DFT results

According to transition-state theory on optB88-vdW//r²SCAN+rVV10, the reaction AlCl3 → AlCl2* + Cl* at a full inhibitor layer of butanethiol (bound by BuSH → C4H9S* + ½ H2; 5.9 per nm²) on Mo(110) (clean surface) (1.54 nm² cell, gas at 10 Pa) (remark: not checked against measurements; from a constrained structure, not a true saddle; the inhibitors move aside, over an unknown barrier; the top may be a constrained point on the way into the layer; with estimated vibrations) has a log10 k_fwd (k_fwd in s⁻¹, adsorbed reactant) at 250 °C of -14.9.

According to transition-state theory on optB88-vdW//r²SCAN+rVV10, the reaction Mo(MeCp)(CO)2(NO) → Mo(MeCp)(CO)(NO)* + CO* (Mo(MeCp)(CO)2(NO) = dicarbonyl(methylcyclopentadienyl)(nitrosyl)molybdenum) at a full inhibitor layer of butanethiol (bound by BuSH → C4H9S* + ½ H2; 6.1 per nm²) on W(110) (clean surface) (1.48 nm² cell, gas at 10 Pa) (remark: not checked against measurements; from a constrained structure, not a true saddle; the inhibitors move aside, over an unknown barrier; the top may be a constrained point on the way into the layer; with estimated vibrations) has a log10 k_fwd (k_fwd in s⁻¹, adsorbed reactant) at 250 °C of -41.8.

According to transition-state theory on ωB97M-V//r²SCAN+rVV10, the reaction O-[C6H12BO2]* + HfCl4 → O-HfCl3* + [C6H12BO2]Cl at a full inhibitor layer of pinacolborane (bound by HBpin + H* → BC6H12O2* + H2; 3.3 per nm²), less one molecule per cell, on amorphous HfO2 with 6.7×10¹⁴ OH/cm² (1.19 nm² cell, gas at 10 Pa) (remark: not checked against measurements; one patch of a glass that a learned potential made; with estimated vibrations) has a log10 k_fwd (k_fwd in s⁻¹, adsorbed reactant) at 250 °C of 3.9.

According to transition-state theory on optB88-vdW//r²SCAN+rVV10, the reaction [C5H14NSi]* + HfCl4 → Cl* + [C5H14NSi]HfCl3* at a full inhibitor layer of (dimethylamino)trimethylsilane (bound by SiMe3(NMe2) → SiC5H14N* + ½ H2; 2.0 per nm²) on Rh(111) (clean surface) (0.99 nm² cell, gas at 10 Pa) (remark: not checked against measurements; its electronic state is in doubt; r2SCAN+rVV10's magnetism here may be an artefact; with estimated vibrations) has a log10 k_fwd (k_fwd in s⁻¹, adsorbed reactant) at 250 °C of 1.2.

At the transition-state theory on optB88-vdW//r²SCAN+rVV10 level, the reaction MoO2Cl2 → MoO2Cl* + Cl* at a full inhibitor layer of butanethiol (bound by BuSH + OH* → C4H9S* + H2O; 5.7 per nm²), less one molecule per cell, on OH-covered wurtzite CoO(0001) (5.7 bridging OH/nm²) as a model for the native oxide on Co (1.40 nm² cell, gas at 10 Pa) (remark: not checked against measurements; from a constrained structure, not a true saddle; the top may be a constrained point on the way into the layer; this method nearly closes the oxide's gap; with estimated vibrations) shows a log10 k_fwd (k_fwd in s⁻¹, adsorbed reactant) at 400 °C of 9.2.

At the transition-state theory on HSE06-D3(BJ)//r²SCAN+rVV10 level, the reaction Ru(CO)3(tmm·H)* + H2 → Ru(CO)2(tmm·H)(H2)* + CO on Si(100)-(2×1), with one H on each dimer atom, carrying the product of Si-H* + Ru(tmm)(CO)3 → Si-Ru(CO)3(tmm·H)* (1.18 nm² cell, gas at 10 Pa) (remark: not checked against measurements; from a constrained structure, not a true saddle; the precursor's own reaction is doubtful; with estimated vibrations) shows a log10 k_fwd (k_fwd in s⁻¹, adsorbed reactant) at 250 °C of -2.7.

According to transition-state theory on HSE06-D3(BJ)//r²SCAN+rVV10, the reaction Ge-H* + Ru(tmm)(CO)3 → Ge-Ru(CO)3(tmm·H)* (Ru(tmm)(CO)3 = tricarbonyl(trimethylenemethane)ruthenium) at a full inhibitor layer of (dimethylamino)trimethylsilane (bound by SiMe3(NMe2) + H* → SiC3H9* + C2H7N; 3.3 per nm²), less one molecule per cell, on Si-OH/Ge-H-terminated Si0.5Ge0.5(100), every dimer having OH on its Si and H on its Ge, on alternate sides of the row (1.22 nm² cell, gas at 10 Pa) (remark: not checked against measurements; from a constrained structure, not a true saddle; one random arrangement of the alloy; with estimated vibrations) has a log10 k_fwd (k_fwd in s⁻¹, adsorbed reactant) at 250 °C of 1.1.

At the transition-state theory on HSE06-D3(BJ)//r²SCAN+rVV10 level, the reaction Ru(cymene)(chd·H)* + H2 → Ru(chd·H)(H2)* + cymene (with the co-reactant's H-H bond parted) on amorphous TiO2 with an OH density of 4.1 nm⁻² and an adsorbed O-Ru(cymene)(chd·H)* left by O-H* + Ru(cymene)(chd) (1.46 nm² cell, gas at 10 Pa) (remark: not checked against measurements; a lower path may exist; an approximate top, which may be no true saddle; one patch of a glass that a learned potential made; with estimated vibrations) shows a log10 k_fwd (k_fwd in s⁻¹, adsorbed reactant) at 250 °C of -5.1.